Computed values

## initially bare TiN(100), after adsorbing 16.8 O per nm², 0.71 nm² cell
r2SCAN+rVV10 results
remark: a rebuilt layer, which a real surface needn't reach; from a provisional projection; the slab may be too thin
average ICOHP of the O-Ti bonds for added O coordinated to 2 Ti: -5.87 eV
mean O-Ti bond order (ICOBI) for added O bonded to 2 Ti: 0.93